Computed values

Compound & Space group & Functional & Remark & Result \\
\hline
CsLiSe & P42/mmc & mBEEF & - & conduction-band effective mass 0.39 m_e \\
CaLa$_{2}$O$_{6}$V & R$\bar{3}$, rhombohedral & MACE-MPA-0 (machine-learned potential) & without LO-TO splitting & maximum zone-center phonon frequency (no LO-TO splitting) 658 cm⁻¹ \\
ordered Mg$_{0.2}$Hg$_{0.4}$Zn$_{0.4}$Se & I$\bar{4}$m2, tetragonal & hybrid DFT (HSE06) & - & lowest optical phonon frequency at Γ (imaginary shown as negative) 21.46 cm⁻¹ \\
L10 PtV & - & DFT (LDA) & - & density of states within about 0.2 eV of the Fermi energy 0.669 states/eV per atom; ⟨v$_{F}$⟩ 4.759 10⁵ m/s \\